According to PET-OMat-S (machine-learned potential), CsScSTe (R3m, rhombohedral) has a lowest optical phonon at the zone centre (negative if imaginary) of 54.14 cm⁻¹.